Calculated properties

formula & symmetry & system & method & formation energy [eV] \\
\hline
CsAsH & C2/m, No. 12 & neutral hydrogen-site vacancy, 54-site supercell, all Δμ = 0 relative to the elemental phases & r²SCAN+D3(BJ) & 0.55 \\